Simulation summary

- Cl/Si(001)-(2×1), reaction Ge2H6(g) + Cl* → GeH3* + GeH3Cl(g) (exchange with a surface group; the two bonds swap partners) at a surface Si atom, 2.36 nm² surface cell: RPBE//r2SCAN+rVV10 (remark: not checked against measurements) barrier height referenced to the adsorbed state 3.15 eV, transition state energy with respect to the isolated reactants 3.31 eV
- Si vacancy on Si-terminated A15 Mo3Si(210), most stable termination, unreconstructed: DFT-PBEsol (remark: not checked against measurements; this ideal face wouldn't be stable in equilibrium) effective formation energy with chemical potentials set by the stoichiometric bulk crystal at 300 °C 1.87 eV
- β-Si3N4 (0001) facet functionalized with NH2 at 6.0/nm² and NH at 6.0/nm², Hf atom (in Br3Hf; bonded to 3 Br, and to 4 N of the surface) of the adsorbed product of the step N-H* + HfBr4 → N-HfBr3* + HBr, adsorption density 0.67 nm⁻²: r2SCAN on r2SCAN+rVV10 geometries (remark: the product may have lower forms) ground-state QTAIM charge of Hf 2.39 e
- In-Ga-Zn oxide (amorphous, 1:4:1 metal atomic ratio), O atom (bonded to 1 In and 2 Ga; 3.42 Å from the defect) at an O vacancy (charge +2; the missing O was bonded to 1 In and 2 Ga; nearest metals Ga at 2.4 Å, In at 2.5 Å, Ga at 2.9 Å, Ga at 2.9 Å and Ga at 3.3 Å): HSE06 on r2SCAN geometries (remark: such values missed their lab check; a learned potential made the glass) nuclear quadrupole coupling constant C_Q of ¹⁷O 5.85 MHz
- gas-phase reaction Ta(NEt2)5 + H2O → Ta(NEt2)4(OH) + HNEt2: PBE0-D3(BJ) (remark: not checked against measurements; the reactants first form a complex; the barrier from the reactants' complex may be much higher) Δ‡H (one step, 298 K, from separated reactants) 1.0 kJ mol⁻¹, ΔS‡ (298 K, 1 bar), one step, relative to separated reactants -174 J/(mol K)
- gaseous LaCl3(C2H4)⁻, doublet, anion of: trichloro(ethylene)lanthanum: ωB97X-D3(BJ) Hirshfeld charge of the lanthanum atom 0.58 e, Hirshfeld q_min(Cl) -0.43 e, maximum Hirshfeld atomic charge q_max(Cl) -0.41 e, Hirshfeld charge of the ethene ligand -0.32 e, spin population (Hirshfeld) of the lanthanum atom 0.25, min. Hirshfeld spin on one Cl atom 0.00
- Ir(C2H4)Cp adsorbed on Al/Ir-terminated IrAl(110): rev-vdW-DF2 shortest Ir–Al bond length between adsorbate and surface 2.41 Å, d_min(Ir_ads-Ir_surf) 2.77 Å, shortest C–Ir bond length between adsorbate and surface 2.22 Å, shortest C–Al bond length between adsorbate and surface 2.41 Å, longest Ir-C bond length in the adsorbate 2.20 Å, longest carbon-carbon bond length in the adsorbate 1.52 Å
- As–Xe pair (neutral atoms, isolated), lowest electronic state found, head-on collision, vs. center-of-mass energy: scalar-relativistic ωB97M-V (remark: not checked against measurements) r_min at 1000 eV 0.673 Å, r_min at 3000 eV 0.4738 Å
- Pbcn ZrO2 (010) slab in vacuum (2 cation layers), indices in the a, b, c = 5.0, 5.6, 5.2 Å setting, adsorbate-free: one-shot HSE06 on r2SCAN+rVV10 orbitals and geometries (remark: not checked against measurements; the Pbcn crystal isn't quite a minimum; the film left that phase as it relaxed, and what it became depends on the search) slab energy in excess of the bulk crystal divided by the total area of both surfaces 1.134 J/m2, energy measured from that of the bulk P21/c monoclinic structure 1030.6 meV per cation
- Al–Kr pair (neutral atoms, isolated), zero of energy at infinitely separated atoms, lowest electronic state obtained: scalar-relativistic r2SCAN (remark: not checked against measurements) pair interaction energy at an interatomic distance of 0.2 Å 8891.3 eV, pair interaction energy at an interatomic distance of 0.25 Å 5555.2 eV, pair interaction energy at an interatomic distance of 0.3 Å 3620.7 eV, pair interaction energy at an interatomic distance of 0.35 Å 2466.3 eV, pair interaction energy at an interatomic distance of 0.4 Å 1753.8 eV, pair interaction energy at an interatomic distance of 0.45 Å 1294.8 eV
- a-InGaZnO4 (low density, 5.24 g/cc), O atom (bonded to 1 In, 1 Ga and 1 Zn at 1.83 to 2.02 Å), defect-free, melt-quenched sample 2: r2SCAN with semicore states (remark: such values missed their lab check; a learned potential made the glass) nuclear quadrupole coupling constant C_Q of ¹⁷O 4.86 MHz
- fluorinated monoclinic HfO2(-111), with 18.3 F per nm², ligand transfer F* + AlCl(CH3)2 → CH3* + AlFCl(CH3), which hands CH3 to a top Hf atom (originally bonded to 5 F and 3 O; already with 1 CH3 in place of as many F), 1.31 nm² cell: HSE06-D3(BJ)//r2SCAN+rVV10 (remark: not checked against measurements; a surface atom is also pulled from its site; the product has a lower form; the starting surface has a lower form; the surface is metastable, as it has a lower form) reaction energy at infinite separation of both reactants and products 0.97 eV, desorption energy of the volatile product 2.29 eV
- amorphous TiO2 with 4.1 OH per nm², tricarbonyl(trimethylenemethane)ruthenium adsorbed on a full inhibitor layer of 3-hexyne (bound by hexyne + H* → C6H11*; 2.7 per nm²), less one molecule per cell,, 1.46 nm² cell: transition-state theory on optB88-vdW//r2SCAN+rVV10 (remark: not checked against measurements; one patch of a glass that a learned potential made; with estimated vibrations) activation energy of non-dissociative desorption at 250 °C (Arrhenius) 0.78 eV, log10 of the molecular desorption rate constant in s⁻¹ at 150 °C 8.2, log10 of the molecular desorption rate constant in s⁻¹ at 250 °C 10.0, log10 of the molecular desorption rate constant in s⁻¹ at 350 °C 11.2
- decomposition of surface-bound Mo(CO)2 to surface-bound Mo(CO) and CO on silicon-terminated tetragonal MoSi2(112): harmonic transition-state theory on RPBE//rev-vdW-DF2 log10 of the forward rate constant in s⁻¹ at 200 °C -3.3, log10 of the forward rate constant in s⁻¹ at 300 °C -0.5, log10 of the forward rate constant in s⁻¹ at 400 °C 1.4, lg(k_rev/s⁻¹) at 300 °C, site-normalised, unit coverages 10.5
- Fe atom dissolved interstitially in amorphous SiO2, mean over the most stable site of each cell: r2SCAN+rVV10 on r2SCAN geometries (remark: not checked against measurements; a learned potential made the glass) (2+/+) double donor level above the valence band 2.58 eV, (+/0) donor level above the valence band 3.52 eV, (0/-) acceptor level above the valence band 5.24 eV
- Zn(C2H5)(acac) adsorbate on Ru(0001), acac: acetylacetonate: detailed balance with unit sticking on rev-vdW-DF2 (remark: this method missed its lab check on binding energies) log10(k_des/s⁻¹) at 200 °C -8.1, log10(k_des/s⁻¹) at 300 °C -3.2, log10(k_des/s⁻¹) at 400 °C 0.2
- ordered Hf0.5Zr0.5O2 in Pc, vacancy–vacancy complex (V_O–V_O), polar orthorhombic phase, Hf and Zr in alternate (001) planes, charge -1, spin 1/2, on the O site with 2 Hf and 2 Zr at a mean 2.19 Å and the O site with 2 Hf and 2 Zr at a mean 2.19 Å, about C1 symmetry, nucleus: Zr with 6 O at 2.09 to 2.33 Å, 3.44 Å from the atom with the most spin: hybrid DFT (HSE06) (remark: this charge is never the stable one) Voronoi spin population of the atom 0.051 electrons, site-projected net spin of s character (PAW sphere) 0.002 electrons, d-projected spin magnetization within the atom's PAW sphere 0.027 electrons
- reaction WCl4Br(g) → WCl4(g) + Br(g): r2SCAN-D4//ωB97X-D3(BJ) (remark: not checked against measurements) D_0 2.32 eV
- (11-20)-plane 180° domain wall of wz-AlN, armchair IDB, ε_11 = ε_22 = -3% (3 = polar axis): HSE06 on r2SCAN+rVV10 geometries (remark: not checked against measurements) domain wall energy per unit area 333.4 mJ/m², energy barrier for domain-wall motion by one step, per unit area 410.1 mJ/m²
- Pb2ZrTiO6 in R3m, In on Pb's site, on the 3a site with 9 O neighbours at a mean 2.77 Å: r2SCAN with HSE06 band edges (remark: this method missed its lab check on levels) ZPL energy for hole capture by the -1 charge state 1.98 eV, reorganisation energy λ for hole capture by a centre of charge -1 1.02 eV, average phonon energy for hole capture in charge state -1 33 meV, lower bound to the Huang-Rhys S factor for hole capture at a centre in charge state -1 30.6, classical hole capture barrier (q = -1) 0.23 eV, emission linewidth at 300 K for hole capture by the -1 charge state 0.58 eV
- amorphous SiO2 surface with an OH density of 4.1 nm⁻², reaction O-H* + HfCp(OMe)3 → O-Hf(C5H5)(OMe)2* + MeOH (HfCp(OMe)3 = (cyclopentadienyl)trimethoxohafnium) at a full inhibitor layer of acetic acid (bound by AcOH + OH* → C2H3O2* + H2O; 3.4 per nm²), A = 1.45 nm², P = 10 Pa: transition-state theory on ωB97M-V//r2SCAN+rVV10 (remark: not checked against measurements; one patch of a glass that a learned potential made; the slab has a lower form; with estimated vibrations) base-10 logarithm of the per-site net rate in s⁻¹ at 150 °C, assuming no competing reactions -1.3, base-10 logarithm of the per-site net rate in s⁻¹ at 250 °C, assuming no competing reactions -2.3, base-10 logarithm of the per-site net rate in s⁻¹ at 350 °C, assuming no competing reactions -2.9
- (0001)-oriented wurtzite-type AlN between N-terminated MoN(0001) electrodes at zero bias, film thickness 8 cation planes, NiAs-structured MoN strained in-plane to match the film, atomically sharp interfaces, single-domain state: LDA on r2SCAN+rVV10 geometries (remark: the same calculation in HSE06 missed its lab check; an electrode reconstructed) electron Schottky barrier height with polarization pointing away from the interface 2.77 eV, electron barrier height for polarization directed toward the interface 3.46 eV, hole Schottky barrier height with polarization pointing away from the interface 1.57 eV, depth of the valence-band maximum below the electrode Fermi level (P toward the interface) 0.88 eV
- gaseous Hf(NEtMe)4, name: tetrakis(ethylmethylamido)hafnium (TEMAH): B2GP-PLYP-D3(BJ)//ωB97X-D3(BJ) (remark: not checked against measurements; more diffuse functions might bind the anion more; the ion is at best metastable) EA_ad -0.84 eV, anion VDE 0.09 eV
- polar orthorhombic (Pca21) ZrO2 with Ge on 6.25% of the cation sites, (111) film at -2% biaxial strain, one quasi-random Zr30Ge2O64 cell, uniform polarization reversal through the tetragonal structure: DFT-PBEsol (remark: not checked against measurements) switching barrier E_b 4.9 meV per formula unit, energy difference between the reversed and initial states at fixed dopant positions -3.3 meV per formula unit, spontaneous polarization P_s (half the switched charge along c) 47.2 μC/cm²